According to DD-PBE0 on HSE06 geometries, F at an interstitial site next to a Fe-for-Ga substitution (F_i–Fe_Ga) in wurtzite GaN (charge -1, spin 5/2, about Cs symmetry, nucleus: F with 1 Fe at 1.95 Å and 2 Ga at 1.99 Å, part of the defect, 1.95 Å from the atom with the most spin) has a Fermi contact hyperfine constant for ¹⁹F of 70.9 MHz, a ¹⁹F dipolar hyperfine coupling T (A∥ = A_iso + 2T) of 28.1 MHz and a site spin magnetisation (Voronoi-cell integration) of 0.072 electrons.